DFT results

- gas-phase reaction P(NEtMe)3 → P(NEtMe)2 + NEtMe: PBE0-D3(BJ) (remark: not checked against measurements) bond dissociation enthalpy at 298 K 270.6 kJ/mol, reaction entropy at 298 K and 1 bar 220 J/(mol K)
- gas-phase reaction Cu(NEt2) → Cu + NEt2: PBE0-D3(BJ) (remark: not checked against measurements) bond dissociation enthalpy at 298 K 177.8 kJ/mol, reaction entropy at 298 K and 1 bar 130 J/(mol K)
- gas-phase reaction CuCl(CO) → CuCl + CO: PBE0-D3(BJ) (remark: this method missed its lab check) bond dissociation enthalpy at 298 K 175.8 kJ/mol, reaction entropy at 298 K and 1 bar 145 J/(mol K)
- gas-phase reaction InEt3 → InEt2 + Et: ωB97M-V//PBE0-D3(BJ) (remark: not checked against measurements) bond dissociation enthalpy at 298 K 242.4 kJ/mol, Gibbs energy of reaction at 298 K and 1 bar 186 kJ/mol, Gibbs energy of reaction at 500 K and 1 bar 146 kJ/mol, Gibbs energy of reaction at 700 K and 1 bar 105 kJ/mol